Calculations on Sr3SbBO3 (space group P6_3/mmc, no. 194) with DFT-r2SCAN yield a density of 4.35 g/cm³, an energy above competing phases of -56 meV/atom and a cohesive energy of 5.42 eV/atom. With DFT-r2SCAN, we obtain for barium americium hafnium oxide (Ba2AmHfO6) (space group P4/mmm, no. 123) a density of 8.34 g/cm³, an energy above competing phases of 40 meV/atom and a cohesive energy of 6.30 eV/atom. With DFT-r2SCAN, we obtain for Li2Pd3Pt intermetallic (space group C2/m, no. 12) a density of 10.31 g/cm³, an energy above competing phases of 39 meV/atom, a cohesive energy of 3.88 eV/atom and a states at Fermi level of 0.70 per eV per atom. Calculations on La2TmSi2 (space group P4/mbm) with r2SCAN+rVV10 yield a density of 6.36 g/cm³, an energy above competing phases of -8 meV/atom and a states at Fermi level of 0.80 per eV per atom. Calculations on Cu2HgSiTe2Se2 (space group Fmm2, no. 42) with r2SCAN+rVV10 yield a density of 6.41 g/cm³, an energy above competing phases of 37 meV/atom and a cohesive energy of 3.23 eV/atom. With DFT-r2SCAN, we obtain for potassium gold phosphide (K2AuP) (space group Cmcm, no. 63) a density of 4.55 g/cm³, an energy above competing phases of -60 meV/atom and a cohesive energy of 2.73 eV/atom. With DFT-HSE06, we obtain for calcium gallium phosphide (CaGaP) (space group Pnma, no. 62) a density of 3.56 g/cm³ and an energy above competing phases of 20 meV/atom. Calculations on potassium vanadium oxide (K3VO4) (space group I-42m, no. 121) with r2SCAN+rVV10 yield a density of 2.66 g/cm³, an energy above competing phases of 59 meV/atom and a cohesive energy of 4.73 eV/atom. Calculations on Ra3Ga3N5 (space group C2/c) with DFT-r2SCAN yield a density of 7.82 g/cm³, an energy above competing phases of 1 meV/atom and a cohesive energy of 3.93 eV/atom. With r2SCAN+rVV10, we obtain for rock salt SnTe (space group Fm-3m, no. 225) a density of 6.41 g/cm³, an energy above competing phases of -42 meV/atom and a cohesive energy of 3.24 eV/atom. In the lab, it shows a density of 6.45 g/cm³ (cubic) and a cohesive energy of 568 kJ/mol (heats of formation). With DFT-r2SCAN, we obtain for lanthanum rhodium arsenide (LaRh5As2) (space group Immm, no. 71) a density of 9.94 g/cm³, an energy above competing phases of 11 meV/atom and a states at Fermi level of 0.56 per eV per atom. With optB86b-vdW, we obtain for tin telluride (Sn2Te3) (space group P-3m1, no. 164) a density of 6.49 g/cm³, an energy above competing phases of 27 meV/atom and a states at Fermi level of 0.41 per eV per atom. With r2SCAN+rVV10, we obtain for Mg2CdSeS2 (space group P3m1, no. 156) a density of 4.37 g/cm³, an energy above competing phases of 73 meV/atom and a cohesive energy of 3.60 eV/atom. Calculations on ScCoSn intermetallic (space group Pnma, no. 62) with DFT-r2SCAN yield a density of 6.65 g/cm³, an energy above competing phases of 22 meV/atom, a cohesive energy of 4.46 eV/atom and a states at Fermi level of 0.32 per eV per atom. Calculations on stannite Cu2CdSnSe4 with DFT-r2SCAN yield a density of 5.70 g/cm³, an energy above competing phases of 7 meV/atom, a cohesive energy of 3.23 eV/atom and a states at Fermi level of 0.00 per eV per atom. In experiments on Cu2CdSnSe4 (I-42m), the density is 5.77 g/cm³ (tetragonal, calculated from lattice parameters, X-ray). Calculations on Ag2MnSiS4 (space group I-4, no. 82) with DFT-r2SCAN yield a density of 4.15 g/cm³, an energy above competing phases of -15 meV/atom and a cohesive energy of 3.83 eV/atom. With optB86b-vdW, we obtain for calcium germanide (CaGe) (space group Cmcm, no. 63) a density of 3.86 g/cm³, an energy above competing phases of -49 meV/atom and a states at Fermi level of 0.43 per eV per atom. With r2SCAN+rVV10, we obtain for yttrium bismuth telluride (Y4Bi3Te) (space group R-3m, no. 166) a density of 7.51 g/cm³, an energy above competing phases of 11 meV/atom, a cohesive energy of 4.69 eV/atom and a states at Fermi level of 0.25 per eV per atom. Calculations on TiGeSi (space group C2/c, no. 15) with DFT-r2SCAN yield a density of 5.52 g/cm³, an energy above competing phases of 96 meV/atom, a cohesive energy of 4.85 eV/atom and a states at Fermi level of 0.36 per eV per atom. With DFT-r2SCAN, we obtain for tungsten manganese silicide (W2Mn3Si) (space group P6_3/mmc, no. 194) a density of 12.23 g/cm³, an energy above competing phases of 48 meV/atom, a cohesive energy of 5.19 eV/atom and a states at Fermi level of 0.45 per eV per atom. With r2SCAN+U, we obtain for BaMn2O4 (space group Pbcm) a density of 5.55 g/cm³ and an energy above competing phases of 63 meV/atom. Calculations on Pb(OH)Cl (space group C2/m) with rev-vdW-DF2 yield a density of 6.10 g/cm³ and an energy above competing phases of -16 meV/atom. Experiment gives it a density of 6.2 g/cm³ (paralaurionite). With r2SCAN+rVV10, we obtain for Cd2SnGeAs4 (space group I-4) a density of 5.62 g/cm³, an energy above competing phases of 3 meV/atom and a cohesive energy of 2.96 eV/atom. Calculations on samarium ruthenium germanide (SmRuGe) (space group P4/nmm, no. 129) with DFT-r2SCAN yield a density of 8.71 g/cm³, an energy above competing phases of 33 meV/atom and a states at Fermi level of 0.70 per eV per atom.